compound  system  functional  remark  C_Q(¹⁷O) [MHz]
low-density amorphous structure of InGaZnO4 at 4.75 grams per cubic centimetre  O atom (bonded to 2 In and 1 Ga at 1.86 to 2.14 Å), melt-quench model no. 1, without defects  LAK on r2SCAN geometries  such values missed their lab check; a learned potential made the glass  4.67